r²SCAN run on La4Al4SeS [C2/m, no. 12] finished: mean interatomic distance between selenium and its 6 nearest neighbouring atoms = 3.088 angstrom, mean interatomic distance between sulfur and its 6 nearest neighbouring atoms = 3.038 angstrom
HSE run on AcLaTl2Se3S [Pm, no. 6] finished: mean interatomic distance between selenium and its 6 nearest neighbouring atoms = 3.215 angstrom, mean interatomic distance between sulfur and its 6 nearest neighbouring atoms = 3.232 angstrom
r²SCAN run on K2SnHfTe3Se [Pm] finished: mean interatomic distance between selenium and its 6 nearest neighbouring atoms = 3.177 angstrom, mean interatomic distance between tellurium and its 6 nearest neighbouring atoms = 3.260 angstrom
r²SCAN run on ordered Ag2Te0.75Se0.25 [P1, no. 1] finished: mean interatomic distance between selenium and its 6 nearest neighbouring atoms = 2.747 angstrom
HSE run on ordered PbSe0.75Te0.25 [C2/m, no. 12] finished: mean interatomic distance between selenium and its 6 nearest neighbouring atoms = 3.103 angstrom
r²SCAN run on ordered HfTe0.25Se0.75 [C2, no. 5] finished: mean interatomic distance between selenium and its 6 nearest neighbouring atoms = 2.747 angstrom, mean interatomic distance between tellurium and its 6 nearest neighbouring atoms = 2.804 angstrom